First-principles data

amorphous In-Ga-Zn oxide (In:Ga:Zn = 1:3:6), hydroxyl's H at interstitial H (charge -1; with two electrons trapped on metals) by LAK on r2SCAN geometries (remark: such values missed their lab check, which had only other elements; a learned potential made the glass; some sites may ionize in a larger cell; some sites include a lasting rearrangement of the glass; most sites are probably less stable than at charge +1) → size of the quadrupole coupling C_Q of ²H (mean over 32 sites) 0.243 MHz, size of the quadrupole coupling C_Q of ²H (lowest of 32 sites) 0.182 MHz, size of the quadrupole coupling C_Q of ²H (highest of 32 sites) 0.303 MHz, scatter (1σ) of the size of the quadrupole coupling C_Q of ²H (over 32 sites) 0.036 MHz, size of the quadrupole coupling C_Q of ²H (mean over the 7 sites where its O is bonded to 1 Ga and 1 Zn) 0.257 MHz, size of the quadrupole coupling C_Q of ²H (mean over the 9 sites where its O is bonded to 1 Ga and 2 Zn) 0.239 MHz